formula	system	theory	remark	result
(101) surface of α-cristobalite SiO2 with 4.9 NH2 groups per nm²	band of the symmetric N-H stretch of NH2 bonded to Hf and Si (one mode per cell) at the reacting site after the step N-H* + HfCl4 → N-HfCl3* + HCl, 1.6 nm² cell	DFT (PBEsol)	not checked against measurements; one of several forms of this termination; the product may have lower forms	IR intensity per cell with the field normal to the surface 0.6 km/mol
bare Si(001) slab with the (2×1) reconstruction	band of the bend of GeH bonded to Ge and two Si (2 modes per cell) at the reacting site after the step SiH2Cl2(g) → SiHCl2* + H* (at the two atoms of one dimer (bare Ge and bare Ge)), 2.4 nm² cell	DFT (PBEsol)	not checked against measurements; the product may have lower forms; rough, from few k-points	sum of the two in-plane components of the infrared intensity per cell 550 km/mol